First-principles data

When H2S-adsorbed hydroxylated bixbyite Y2O3 (111) surface, 3.1 bridging OH groups/nm² (coverage 0.52 per nm², intact) is calculated with r2SCAN+rVV10 (remark: at best metastable, as a reacted form is lower in r2SCAN+rVV10), the closest bonding distance of adsorbate S to surface Y is 3.51 Å, the shortest H-bond distance r(H···O), adsorbate S-H donor is 1.69 Å and the largest-magnitude change in S-H bond length on adsorption (signed) is 0.070 Å.